Computed values

- calcium lanthanum silicide (CaLa$_{2}$Si$_{2}$) (P4/mbm, #127): MS-PBEl electronic density of states near the Fermi level (within about 0.4 eV) 0.463 states/eV per atom
- B2 CoAl (Pm-3m, #221), Rh$_\text{Co}$ defect, substituted fraction x = 1/16: MN15-L electronic density of states near the Fermi level (within about 0.4 eV) 0.418 states/eV per atom
- ruthenium palladium phosphide (RuPdP) (F-43m, #216): MS0 electronic density of states near the Fermi level (within about 0.4 eV) 0.412 states/eV per atom
- intermetallic LaCu$_{10}$In (Pmmm, #47), V$_\text{Cu}^{×}$ defect (site 5 of 5), 24 atoms per supercell: DFT-PBEsol electronic density of states near the Fermi level (within about 0.4 eV) 0.415 states/eV per atom
- rock-salt LuS (Fm-3m), Cl substituting for S, 12.5% Cl: DFT-PBEsol (remark: doubtful: the k-mesh, or the interpolation on it, may be too coarse) electronic density of states near the Fermi level (within about 0.4 eV) 0.422 states/eV per atom
- zirconium tantalum carbide (ZrTaC$_{2}$) (R-3m, #166), B$_\text{i}^{×}$ defect, 32 atoms per supercell: DFT-PBEsol electronic density of states near the Fermi level (within about 0.4 eV) 0.277 states/eV per atom
- intermetallic TiRu$_{3}$RhAl$_{3}$ (P4mm, #99), Hf$_\text{Ti}$ defect, substituted fraction x = 1/4: HISS electronic density of states near the Fermi level (within about 0.4 eV) 0.280 states/eV per atom
- Ti3Nb2Ru6Al (Pmm2), neutral Al-on-Nb antisite (site 2 of 2), 24-atom cell: DFT-HSE06 electronic density of states near the Fermi level (within about 0.4 eV) 0.138 states/eV per atom
- titanium vanadium oxide (Ti$_{3}$VO$_{8}$) (Immm, #71): DFT-PBEsol electronic density of states near the Fermi level (within about 0.4 eV) 0.308 states/eV per atom, spin polarisation near the Fermi level 79.08 %, maximum local spin moment 0.831 μB, mixing enthalpy with respect to P42/mnm VO$_{2}$ and P42/mnm TiO$_{2}$ 24.71 meV/atom
- titanium vanadium indium carbide (TiV$_{3}$In$_{2}$C$_{2}$) (P3m1, #156): DFT-HSE06 electronic density of states near the Fermi level (within about 0.4 eV) 0.425 states/eV per atom
- magnesium zirconium niobium nitride (Mg$_{4}$ZrNb$_{3}$N$_{8}$) (R-3m, #166), N$_\text{i}^{×}$ defect, 32 atoms per supercell: DFT-PBEsol electronic density of states near the Fermi level (within about 0.4 eV) 0.264 states/eV per atom
- In$_{2}$AsSb (P4/nmm, #129), S$_\text{As}$ defect, substituted fraction x = 1/8: DFT-HSE06 electronic density of states near the Fermi level (within about 0.4 eV) 0.301 states/eV per atom
- intermetallic LaPd$_{2}$Ga (R-3m, #166), In$_\text{Ga}$ defect, substituted fraction x = 1/8: r2SCAN+SOC electronic density of states near the Fermi level (within about 0.4 eV) 0.527 states/eV per atom
- Se (Pm-3m, #221): DFT-HSE06 electronic density of states near the Fermi level (within about 0.4 eV) 0.441 states/eV per atom
- KCd4As3 (R-3m), neutral K vacancy, 32-atom cell: DFT-PBEsol electronic density of states near the Fermi level (within about 0.4 eV) 0.228 states/eV per atom
- Hf4S3Se3Te2 (Cm), Cl substituting for Se (site 2 of 3), 1 in 6: r2SCAN+D3(BJ) electronic density of states near the Fermi level (within about 0.4 eV) 0.256 states/eV per atom
- Hf$_{2}$Ti$_{3}$CN$_{4}$ (I4mm, #107), O$_\text{N}$ defect (site 2 of 4), substituted fraction x = 1/20: DFT-r2SCAN electronic density of states near the Fermi level (within about 0.4 eV) 0.364 states/eV per atom
- intermetallic Ti$_{5}$Co$_{2}$ (C2/c, #15): DFT-r2SCAN (remark: doubtful: the average over energy may be far from the value at the Fermi level itself, and can even change the other way) electronic density of states near the Fermi level (within about 0.4 eV) 0.871 states/eV per atom
- In3Te4 (C2/m): OFR2 electronic density of states near the Fermi level (within about 0.4 eV) 0.214 states/eV per atom
- barium chromium nitride (Ba$_{3}$CrN$_{3}$) (P6$_{3}$/m, #176): DFT-PBEsol electronic density of states near the Fermi level (within about 0.4 eV) 0.259 states/eV per atom
- manganese cobalt germanide (MnCo$_{2}$Ge) (Fm-3m, #225), Sn$_\text{Ge}$ defect, substituted fraction x = 1/8: r2SCAN+rVV10 electronic density of states near the Fermi level (within about 0.4 eV) 0.388 states/eV per atom, spin polarisation near the Fermi level 54.02 %, total spin magnetic moment of the cell 40.24 μB, maximum local spin moment 3.280 μB
- NiB (Cmcm), In substituting for Ni, 1 in 12: SOGGA electronic density of states near the Fermi level (within about 0.4 eV) 0.390 states/eV per atom
- intermetallic WRh$_{2}$Co (Ama2, #40): DFT-PBEsol electronic density of states near the Fermi level (within about 0.4 eV) 0.723 states/eV per atom, spin polarisation near the Fermi level -2.91 %, maximum local spin moment 0.661 μB
- eta2-AlCu, Ge$_\text{Cu}$ defect (site 3 of 3), substituted fraction x = 1/15: DFT-PBEsol electronic density of states near the Fermi level (within about 0.4 eV) 0.254 states/eV per atom